crystal	symmetry	system	theory	computed smallest valence-to-conduction band gap at the same k-point [eV]
BaCdOS	P63mc	(11-20) surface, 10.4 Å film	HSE06 hybrid DFT	3.150